formula; symmetry; case; theory; remark; result
4H-CSi; -; O-C pair (O_i–C_Si), 4H polytype, charge 0, on the Si site with 4 C at 1.88 to 1.89 Å and the C site with 4 Si at 1.88 to 1.90 Å, atom: Si with 1 O at 1.61 Å and 3 C at 1.84 to 1.85 Å, 1.6 Å from the defect; r2SCAN meta-GGA; -; "Bader charge of Si (ground state) 2.85 e; change in the Bader charge of Si (from the perfect crystal) 0.12 e"
polar orthorhombic (Pca21) Hf0.5Zr0.5O2 with uncompensated vacancies on 3.12% of the O sites; -; (111) film at 0% biaxial strain, one quasi-random Hf16Zr16O62 cell, single domain, axis 1 the long one and 3 along the polarization as counted from fluorite; r2SCAN+rVV10; not checked against measurements; "piezoelectric constant e33 -1.85 C/m²; piezoelectric constant e31 -1.42 C/m²; piezoelectric constant e32 -1.59 C/m²; piezoelectric constant e15 -0.21 C/m²; piezoelectric constant e24 0.67 C/m²"
aqueous conversion of [In(HO2)(H2O)5]²⁺ (octahedral, singlet, ligand bound by 1 O, protonated at O) to [In(HO2)(H2O)6]²⁺ (capped octahedral, singlet, ligand bound by 1 O, protonated at O); -; "balanced by liquid water; ligand, in any protonation state: peroxide"; ωB97M-V/SMD//B3LYP-D4 with no outer waters; not checked against measurements; standard Gibbs energy change at 25 °C 13.3 kJ/mol
interstitial H near the Si2N2O/Si(001) interface; -; host a-Si2N2O, depth from interface 2: 4.5 Å, bonded neighbors: 1 N at q = +1, 2 Si at q = -1; TASK; "one site in one model; one charge is only metastable; its depth differs with its charge; the same calculation in HSE06 missed its lab check"; "transition level above valence band of Si (+1/0) 3.93 eV; transition level above valence band of Si (+1/-1) 1.64 eV"
gas-phase dissociative electron attachment e⁻ + WF5(NHtBu) → WF5⁻ + NHtBu; -; -; B2GP-PLYP-D3(BJ)//ωB97X-D3(BJ); not checked against measurements; thermochemical threshold energy at 0 K 1.21 eV
pristine (100) surface of TiN; -; "reaction [C2H3O2]* + Mo(PhEt)2 → [C2H3O2]Mo(PhEt)* + PhEt (Mo(PhEt)2 = bis(ethylbenzene)molybdenum) at a full inhibitor layer of acetic acid (bound by AcOH → C2H3O2* + ½ H2; 5.6 per nm²), less one molecule per cell,, 1.78 nm² slab cell, gas phase at 10 Pa"; transition-state theory on rev-vdW-DF2//r2SCAN+rVV10; "not checked against measurements; from a constrained structure, not a true saddle; with estimated vibrations"; "log10 of the net rate per site in s⁻¹, ignoring competing reactions (150 °C) -32.4; log10 of the net rate per site in s⁻¹, ignoring competing reactions (250 °C) -26.5; log10 of the net rate per site in s⁻¹, ignoring competing reactions (350 °C) -22.5"
InGaZnO4 in the amorphous phase; -; "In atom (neighbours O at 2.05, 2.09, 2.24 and 2.34 Å; H at 1.75 Å; nearest metal In at 3.17 Å; 1.75 Å from the defect) at an O vacancy holding two H (charge 0; as two H on metals; the missing O was bonded to 2 In and 1 Zn; nearest metals In at 2.0 Å, In at 2.4 Å, Zn at 3.2 Å, Ga at 3.3 Å and Ga at 3.6 Å)"; r2SCAN meta-GGA; "such values missed their lab check, which had only other elements; a learned potential made the glass"; "quadrupole coupling C_Q of ¹¹⁵In -440 MHz; field-gradient asymmetry η 0.48"
amorphous Ga-Zn-O with Ga:Zn = 1:1; -; "O atom (neighbours Ga at 1.82 Å (which has 3 O), Ga at 1.88 Å (4 O), Zn at 2.04 Å (4 O); 3.07 Å from the defect) at an O vacancy (charge +1; the missing O was bonded to 2 Ga and 1 Zn; nearest metals Ga at 1.9 Å, Zn at 2.2 Å, Ga at 2.9 Å, Ga at 3.0 Å and Ga at 3.6 Å)"; HSE06 on r2SCAN geometries; "a learned potential made the glass; this form is never the stable one in HSE06"; "net s spin on the atom (in its PAW sphere) 0.006 electrons; net p spin on the atom (in its PAW sphere) 0.077 electrons"
bare (110)-oriented tungsten surface; -; "C atom (in C4F3; bonded to 2 C, and to 3 W of the surface) of reacted hexafluorobutadiene (split into 3 × F (on W) and C4F3 (on W)), surface coverage 0.88 nm⁻²"; r2SCAN+rVV10; other products may be lower; "shortest bond length C-C 1.44 Å; longest bond length C-C 1.46 Å; shortest bond length C-W (to the surface) 2.16 Å; longest bond length C-W (to the surface) 2.28 Å; height above the adsorbate-free surface's top heavy atom 1.4 Å"
CH3C(CH3)CHC(CH3)CH3 adsorbed on Ru(10-15); -; -; optB88-vdW//rev-vdW-DF2; the same calculation in rev-vdW-DF2 missed its lab check; formation energy (against CH4(g) and H2(g)) 3.14 eV
rutile GeO2; P42/mnm; As on Ge's site next to F on O's site, charge 0, atom: F with 2 Ge at 1.90 to 1.94 Å, 1 As at 2.31 Å and 2 O at 2.44 to 2.45 Å, part of the defect; PBEsol ΔSCF on r2SCAN geometries; such values missed their lab check, which had only other elements; core-level F 1s binding-energy shift (relative to F on O's site at charge +1) -0.94 eV
AlF2I* dissociation to AlF2* + I* on the NiAl(110) surface exposing both Al and Ni; -; -; rev-vdW-DF2; "this method missed its lab check; a bond is so stretched that an adsorbate may be little more than its pieces"; activation barrier from the adsorbed reactant 0.15 eV
adlayer of CH3 on the Al-terminated (110) surface of Al3Ti; -; periodic surface cell of 1.4 square nanometres; rev-vdW-DF2; -; "work function (0.7 per nm²) 4.41 eV; mean Bader charge per adsorbate (0.7 per nm²) -0.71 e; work function (4.3 per nm²) 4.76 eV; mean Bader charge per adsorbate (4.3 per nm²) -0.69 e; work function (5.7 per nm²) 4.78 eV"
alpha-Al2O3; -; As substituting for Al (As_Al), charge -1, spin 1/2, about C3 symmetry, nucleus: Al with 6 O at 1.85 to 1.99 Å, 4.63 Å from the atom with the most spin, mean of 3 alike; PBEsol on HSE06 geometries; -; "quadrupole coupling eQVzz/h of ²⁷Al 2.40 MHz; net spin on the atom (in its Voronoi cell) 0.002 electrons"
gas-phase dissociation EtSH → C2H5 + SH; -; parent molecule: ethanethiol; CCSD(T)//ωB97X-D3(BJ); not checked against measurements; bond dissociation energy at 0 K 3.10 eV
c-Si; -; substitutional Mo dopant (Mo_Si), charge 0, spin 1, about Td symmetry, nucleus: Mo with 4 Si at 2.44 to 2.45 Å, part of the defect and with the most spin; r2SCAN on HSE06 geometries; "transition-metal guests' couplings missed their lab check; the orbital term is left out, and may be large"; "isotropic ⁹⁵Mo hyperfine coupling a 19.4 MHz; axial ⁹⁵Mo hyperfine coupling b (A∥ = a + 2b) 0.00 MHz"
interstitial Na in a-C:H (36 at.% H); -; midgap Fermi level; PBEsol on r2SCAN geometries; "not checked against measurements; the glass is a bond-switching model"; most stable charge state 1 e
Ni2SnZr2; P4/mbm; structure optimized with r2SCAN; PBEsol + Boltzmann transport with a constant mean free path; not checked against measurements; "transverse orbital magnetoresistance Δρ/ρ (averaged over three axes, with field times mean free path at 100 T nm) 1.1 %; transverse orbital magnetoresistance Δρ/ρ (averaged over three axes, with field times mean free path at 1000 T nm) 41 %; longitudinal orbital magnetoresistance Δρ/ρ (averaged over three axes, with field times mean free path at 100 T nm) 0.68 %; longitudinal orbital magnetoresistance Δρ/ρ (averaged over three axes, with field times mean free path at 1000 T nm) 21 %"
the gas-phase dissociative electron attachment e⁻ + MgEt(OH) → Mg(OH)⁻ + C2H5; -; -; ωB97M-V//ωB97X-D3(BJ); not checked against measurements; thermochemical threshold energy at 0 K 1.32 eV
Ta-substituted 2H-MoTe2 (P63/mmc, 12.5% of the Mo sublattice, 1.6×10²¹ dopants/cm³); -; layered bulk, neutral dopants in a periodic supercell, undoped r2SCAN+rVV10 lattice parameters, without SOC; HSE06 on r2SCAN+rVV10 geometries; "not checked against measurements; the band is ill-defined at some k-points; the mass is rough, as the band is strongly mixed"; band velocity relative to the undoped band's (corrected for the array's band folding, at the Fermi surface) 1.06
amorphous Ta2O5; -; reaction Ta-O + H2O → Ta-OH + H-O of one molecule with one Ta-O bond, at the bond with the lowest transition state found; PBE0-D3(BJ) on r2SCAN+rVV10 geometries; "barely checked against measurements; a learned potential made the glass; probably about 0.2 eV too low, to judge by coupled cluster on molecules; the search is unsure in glasses with a metal; the attacked bond doesn't fully break; includes the molecule's move from another atom, where it may react more easily"; activation barrier (from the molecule's lowest state beside the bond) 0.43 eV
rutile (O2Ti); -; Pt in an interstitial position (Pt_i); r2SCAN with HSE06 band edges; "a lower state may be missing; such peaks were too low in GaN"; emission peak if radiative (hole capture at charge +2) 0.96 eV
interstitial Cl in a non-crystalline In-Ga-Zn mixed oxide (In:Ga:Zn = 1:2:1 by moles of metal); -; where at charge -1 it settles as chloride, Cl forming a 2.28 Å bond to Ga and a 2.57 Å bond to In, Fermi level at the bottom of the conduction band, ½Cl2 as the reference state; r2SCAN meta-GGA; "a learned potential made the glass; not checked against measurements; one site in one model; includes a lasting rearrangement of the glass"; formation energy (charge -1) -1.83 eV
polar orthorhombic (Pca21) ZrO2 with Sr on 3.12% of the cation sites and compensating vacancies on 1.56% of the O sites; -; stress-free, one quasi-random Zr31SrO63 cell; HSE06 hybrid DFT; -; "mean static permittivity (at fixed strain) 25.1; static permittivity along the long axis a (at fixed strain) 21.4; static permittivity along b (at fixed strain) 26.3; static permittivity along the polar axis c (at fixed strain) 27.5"
Cu (111), bare; -; "reaction Ta(NMe2)5 → C10H29N5Ta* + H* (by C-H scission; Ta(NMe2)5 = pentakis(dimethylamido)tantalum) at a full inhibitor layer of acetic acid (bound by AcOH → C2H3O2* + ½ H2; 6.7 per nm²), less one molecule per cell,, 1.48 nm² periodic slab model"; r2SCAN+rVV10; the inhibitors move aside, over an unknown barrier; "reacting C-H distance at the transition state 1.80 Å; reacting H-Cu distance at the transition state 2.73 Å; reacting C-Cu distance at the transition state 3.04 Å"
single NbOBr2 sheet adopting the NbOI2 crystal structure; -; biaxial strain ε = +2%, relaxation started from a polar configuration; GGA-PBEsol; not checked against measurements; "lattice constant along the metal-oxygen chain axis 3.941 Å; lattice constant along the halogen-bridged axis 7.105 Å; thickness between its outer atomic planes 4.13 Å; metal dimerization (long minus short metal-metal distance across the halogen bridges) 1.013 Å; in-plane 2D polarization 181 pC/m; effective charge of a metal atom over its polar displacement 9.4 e"
NH2 adsorbed on bare Al(111); -; coverage 0.91 per nm², intact; rev-vdW-DF2; -; shortest bond from adsorbate N to surface Al 2.01 Å
a-In–Ga–Zn–O with cation ratio In:Ga:Zn = 1:4:1; -; "Zn atom (bonded to 4 O; 2.98 Å from the defect) at an O vacancy (charge 0; the missing O was bonded to 1 In and 1 Ga; nearest metals Ga at 1.6 Å, In at 1.7 Å, Ga at 2.8 Å, Zn at 3.0 Å and Ga at 3.7 Å)"; LAK on r2SCAN geometries; "such values missed their lab check; a learned potential made the glass"; quadrupole coupling C_Q of ⁶⁷Zn 14.6 MHz
polar orthorhombic HfO2 with Si substituting for 6.25% of the cations; -; (111)-oriented film, ε = +1% (biaxial), one Hf30Si2O64 special quasirandom structure, monodomain, x1 along the long cell axis, x3 along P referenced to fluorite; r2SCAN meta-GGA; not checked against measurements; "elastic constant C44 85 GPa; elastic constant C55 -23 GPa; elastic constant C66 87 GPa"
surface reaction Al(CH3)2* + TiI4* → Al(CH3)2I* + TiI3* on the Al-terminated γ-TiAl(110) surface; -; -; RPBE//rev-vdW-DF2; "may include the slab's own magnetism; an adsorbed state has a lower form, perhaps behind a barrier; a lower minimum lies just before the saddle; no saddle, and the path may rise further; a reactant or product has no intact minimum; the top lies below the separated reactants or products"; energy of the proposed path's top above the separately adsorbed reactants -1.04 eV
Gd-substituted wurtzite GaN (16.7% cation-site substitution); -; (0001) film, equibiaxial strain +3%, one SQS realization, cell contents Ga40Gd8N48; r2SCAN meta-GGA; not checked against measurements; longitudinal sound speed along c at open circuit 6.59 km/s
SiGe (space group F-43m) doped with 8.7×10²⁰ cm⁻³ B occupying 3.7% of the Si sublattice; -; ordered alloy, neutral dopants in a periodic supercell, undoped r2SCAN lattice parameters, without SOC; HSE06 on r2SCAN geometries; not checked against measurements; "number of free holes per dopant 1; theoretical band gap of the undoped host 1.100 eV"